DFT results

Compound & Symmetry & System & Theory & Mean atomic volume [Å³/atom] \\
\hline
AlZnCa & P-62m, No. 189 & - & hybrid DFT (HSE06) & 22 \\
InZnTiHf & P4mm, No. 99 & under biaxial strain of +2.4% in the (001) plane & MS-B86bl & 19 \\